{"compound": "Al- and Cl-doped o-ZrO2 (Pca2₁), Al on 3.12% of cation sites and Cl on 1.56% of anion sites", "system": "zero stress, single Zr31AlO63Cl SQS, single domain, axis 1 ∥ long axis, axis 3 ∥ P (fluorite reference)", "method": "DFT-PBEsol", "remark": "not checked against measurements", "piezoelectric constant e33 [C/m²]": -1.74, "piezoelectric constant e31 [C/m²]": -1.93, "piezoelectric constant e32 [C/m²]": -1.98, "piezoelectric constant e15 [C/m²]": -0.33, "piezoelectric constant e24 [C/m²]": 0.73}
{"compound": "Hf0.5Zr0.5O2 in the polar orthorhombic Pca2_1 structure with Mg replacing 3.12% of the cations and O vacancies on 1.56% (compensating) and 1.56% (uncompensated) of the O sites", "system": "zero stress, single Zr16Hf15MgO62 SQS, single domain, axis 1 ∥ long axis, axis 3 ∥ P (fluorite reference)", "method": "DFT-PBEsol", "remark": "not checked against measurements", "piezoelectric constant e33 [C/m²]": -1.14, "piezoelectric constant e31 [C/m²]": -0.91, "piezoelectric constant e32 [C/m²]": -1.26, "piezoelectric constant e15 [C/m²]": -0.03, "piezoelectric constant e24 [C/m²]": 0.94}
{"compound": "Zn,W-codoped polar orthorhombic Hf0.5Zr0.5O2 (Pca2₁) with 6.25% Zn and 6.25% W on the cation sites", "system": "zero stress, single Hf14Zr14Zn2W2O64 SQS, single domain, axis 1 ∥ long axis, axis 3 ∥ P (fluorite reference)", "method": "DFT (LDA)", "remark": "not checked against measurements", "piezoelectric constant e33 [C/m²]": -1.61, "piezoelectric constant e31 [C/m²]": -1.65, "piezoelectric constant e32 [C/m²]": -1.51, "piezoelectric constant e15 [C/m²]": -0.20, "piezoelectric constant e24 [C/m²]": 0.73}
{"compound": "wurtzite ZnO with Y on 12.5% of the cation sites and compensating vacancies on 6.25% of the cation sites", "system": "stress-free, one quasi-random Zn39Y6O48 cell, single domain", "method": "DFT (r2SCAN)", "remark": "not checked against measurements", "piezoelectric constant e33 [C/m²]": 1.49, "piezoelectric constant e31 [C/m²]": -0.31, "piezoelectric constant e15 [C/m²]": -0.39, "piezoelectric constant e31,f of a clamped film [C/m²]": -1.00}